Computed values

formula  symmetry  case  theory  mean distance from O to 2 C neighbours (for the defect's O) [Å]
carbon (C)  Fd$\bar{3}$m  Mg$_{C}$-O$_{C}$, charge -1, Cs symmetry  PBEsol at r²SCAN's lattice  1.426